Calculated properties

[DFT-r2SCAN] Ga3Al2N4P (space group #160), uniaxial [0001] strain of +1.2%: density of states within about 0.2 eV of the Fermi level = 0.062 states/eV per atom, energy relative to the unstrained cell = 1.691 meV/atom, uniaxial stress, positive in tension = 3.847 GPa
[BEEF-vdW] Hf3PdCoAgAl3 (space group #174), keeping the Hf3PdCoCuAl3 lattice: density of states within about 0.2 eV of the Fermi level = 0.430 states/eV per atom
[MS1] TiPd2Ag4 (space group #12), at a pressure of 10 GPa: density of states within about 0.2 eV of the Fermi level = 0.432 states/eV per atom
[DFT (LDA)] CoCu2 (space group P-3m1): density of states within about 0.2 eV of the Fermi level = 0.820 states/eV per atom, mean Fermi velocity = 3.828 10⁵ m/s, spin polarisation near the Fermi level = -58.61 %, largest spin moment on one atom = 1.594 μB